Cd1 Hg2 Sn1 Te4 (I-4), lattice fixed to that of CdHg2ZnTe4 by r2SCAN -> ⟨dNN⟩ 2.767 Å, average Sn-site bond length (4 nearest neighbors) 2.957 Å